DFT results

r2SCAN meta-GGA run on Mn3Nb2V (#123), at the lattice parameters of TaNb2Mn3 finished: mean distance to the nearest neighbour = 2.627 Å, mean distance from the V site to its 8 nearest neighbours = 2.587 Å
r2SCAN meta-GGA run on GaIrRhSc (#216), at the lattice parameters of ScIrCoGa finished: mean distance to the nearest neighbour = 2.637 Å, mean distance from the Rh site to its 8 nearest neighbours = 2.637 Å